{"compound": "Hf12Sn3TaO32", "space_group": "C2, no. 5", "method": "HSE06 hybrid DFT", "theoretical band gap [eV]": 0.90}
{"compound": "La2InTe", "space_group": "Cmcm, no. 63", "method": "r2SCAN meta-GGA", "formation energy [eV/atom]": -1.25}
{"compound": "ZrTaP", "space_group": "Pnma, no. 62", "method": "r2SCAN meta-GGA", "formation energy [eV/atom]": -1.13}
{"compound": "Li7Cd2", "space_group": "P-3m1, no. 164", "system": "(20-23) surface plane", "method": "RPBE", "remark": "on (20−23), next to Li", "barrier to splitting adsorbed CO2 in RPBE [eV]": 0.58, "energy of CO2's fragments side by side in RPBE [eV]": -2.11, "transition-state energy for splitting CO2 in RPBE [eV]": -1.48}